Computed values

Q: What does DFT-r2SCAN give for Ti₄Mn in #167?
A: The shear modulus is 31 GPa and the Young's modulus is 84 GPa.

Task: estimate the DFT-r2SCAN result for CrPt in #12.
Answer: shear modulus 83 GPa and Young's modulus 216 GPa